First-principles data

SiSn (P3m1), +2% biaxial strain in the (11-20) plane; PBE; electronic DOS in a window of about ±0.2 eV centered on the Fermi energy: 0.179 states/eV per atom; energy difference ΔE with respect to the unstrained lattice: 7.079 meV/atom; average in-plane normal stress (+ tensile, − compressive): 1.964 GPa
ordered Ga0.4Al0.6P (#119), under an applied pressure of 3 GPa; HSE06; calculated E_g^dir: 2.287 eV
CdSnO2 (#187); r2SCAN+rVV10; formation energy from the elements: -1.17 eV atom⁻¹
NaCl-type SrO; r2SCAN; density: 4.982 g cm⁻³; ⟨d_NN⟩: 2.585 Å; lattice parameter a: 5.170 Å; mean distance d_avg of the 6 nearest atoms from the Sr site: 2.585 Å; vs experimental value: density = 5.1 g/cm³ (rock-salt), a = 5.144 Å (rock-salt)